Calculated properties

formula & space group & theory & shear modulus [GPa] & Young's modulus [GPa] \\
\hline
Cd3SeS2 & Imm2 & r2SCAN & 16 & 45 \\
Nb3B4 & Immm & r2SCAN & 215 & 514 \\
Ag6(TeO6)(O2) & R-3 & r2SCAN+rVV10 & 13 & 36 \\
ordered Hf0.5Ti2.5N2 & C2/m & r2SCAN & 126 & 316 \\
CsGa3(SeO3)2F6 & P63mc & r2SCAN+rVV10 & 30 & 74 \\
CaAl2Se4 & Cccm & r2SCAN+rVV10 & 23 & 58 \\
ThSi2 & P6/mmm & r2SCAN & 51 & 133 \\
Cu2VO3(AsO4) & Cm & r2SCAN+U & 42 & 110 \\
In4Bi3As & P-43m & r2SCAN+rVV10 & 18 & 46 \\
AlAsO3 & R-3 & r2SCAN & 31 & 74 \\
LiTi4N5 & I4/m & r2SCAN & 201 & 481 \\
CaAl2P2 & P63/mmc & r2SCAN+rVV10 & 52 & 127 \\